Calculated properties

LDA predicts that PdRb2F2IBr in Pm, no. 6 (remark: doubtful: it includes the strain energy of another functional's geometry) has a formation energy per atom of -1.79 eV per atom.

WC gives NiCuP in P4/nmm, no. 129 (remark: doubtful: it includes the strain energy of another functional's geometry) a formation energy per atom of -0.29 eV per atom.

r²SCAN gives ZnFe6Si in P4/mmm, no. 123 (remark: doubtful: it relaxed to a cell whose proportions differ from the given one's by over 8%) a formation energy per atom of -0.08 eV per atom.

vdW-DF3-opt1 gives W4VTa3 in P4/mmm, no. 123 a formation energy per atom of -0.08 eV per atom.

SevenNet-l3i5 (machine-learned potential) gives Ni2ZrSc in Amm2, no. 38 a formation energy per atom of -0.49 eV per atom.

r²SCAN gives Hf2CoCu in Fm-3m a formation energy per atom of -0.18 eV per atom.

GGA-PBEsol gives HfPd2Ag in P4/mmm a formation energy per atom of -0.45 eV per atom.

rev-vdW-DF2 predicts that PdNiV8 in Cmmm, no. 65 (remark: doubtful: it includes the strain energy of another functional's geometry) has a formation energy per atom of -0.06 eV per atom.

GGA-PBEsol gives AlMnAgTe3 in P1, no. 1 a formation energy per atom of -0.16 eV per atom.

GGA-PBEsol predicts that Zn3AgRh2 in Cmmm, no. 65 has a formation energy per atom of -0.33 eV per atom.

GGA-PBEsol predicts that AlB3N3Sb in R3m, no. 160 has a formation energy per atom of -0.27 eV per atom.

HSE gives Ti2N2S in P-3m1 (remark: doubtful: it includes the strain energy of another functional's geometry) a formation energy per atom of -1.52 eV per atom.